## interstitial Si near the interface of Si4O5N2 on Si(001), 1.6 Å into the Si from interface 1, bonded to 5 Si at charge +2, bonded to 4 Si at charge -1
TASK results
remark: one site in one model; shallow levels aren't counted; the defect moves or rebonds away from this site
stable charge state q for E_F = E_V (Si): 1 e
equilibrium defect charge for the Fermi level at E_C of Si: 0.00 e